Calculated properties

Li2PbNP (space group P4/mmm), with the lattice vectors of Li2PbNAs
functional: RPBE
elastic constant C33: 97.85 GPa
elastic constant C44: 18.20 GPa

Ru2Nb3C2N3 (space group Amm2), with the lattice vectors of Ta2Nb3C2N3
functional: DFT-PBE
computed band gap: 0.00 eV

Hf4AuAgAl6 (space group C2/m), biaxially strained by -2% in the (001) plane
functional: DFT-PBEsol
longest distance from Ag to its first shell of neighbours: 2.610 Å
strain normal to the (001) plane: 1.302 %

MnFe2Pt9 (space group P4/mmm)
functional: PET-OMat-S (machine-learned potential)
shear modulus (Hill average): 78.55 GPa
Young's modulus (Hill average): 208.2 GPa
elastic constant C11: 268.2 GPa
elastic constant C12: 164.0 GPa
elastic constant C13: 163.1 GPa
elastic constant C33: 267.6 GPa

PtReS4 (space group P2/m)
functional: rev-vdW-DF2
mean distance from the S site to its 3 nearest neighbours: 2.405 Å

YFe10Si2 (space group Immm)
functional: DFT-PBE
energy of formation: -0.25 eV/atom

In3P2Sb (space group P3m1)
functional: PET-OMAD-S+D3(BJ) (machine-learned potential)
energy of formation: -0.05 eV/atom

GaAl2NAs2 (space group P3m1)
functional: PET-MAD-S 1.6 (machine-learned potential)
shear modulus (Hill average): 41.82 GPa
Young's modulus (Hill average): 108.6 GPa
elastic constant C11: 135.9 GPa
elastic constant C12: 67.16 GPa
elastic constant C13: 50.55 GPa
elastic constant C33: 207.9 GPa

RbMnVF6 (space group Imma)
functional: PBE+U
energy of formation: -3.15 eV/atom

TlPbI3 (space group Pm-3m)
functional: DFT-PBE
lowest optical phonon at the zone centre (negative if imaginary): -37.20 cm⁻¹

AlTaO4 (space group P-4m2)
functional: revPBE
remark: doubtful
hole mass (harmonic mean over directions): 1.044 m_e

In6AlN2As5 (space group Cm)
functional: PET-OMat-S (machine-learned potential)
energy of formation: -0.10 eV/atom